DFT results

[r2SCAN] a-InGaZnO4, In atom (with a share of the trapped electrons; neighbours O at 2.06, 2.22, 2.23, 2.29 and 2.53 Å; nearest metal In at 2.82 Å; 2.01 Å from the defect) at an O vacancy (charge 0; the missing O was bonded to 3 In and 1 Ga; nearest metals In at 1.9 Å, In at 2.0 Å, In at 2.5 Å, Ga at 2.5 Å and Ga at 2.9 Å) (remark: such values missed their lab check, which had only other elements; a learned potential made the glass): quadrupole coupling C_Q of ¹¹⁵In = 160 MHz, field-gradient asymmetry η = 0.86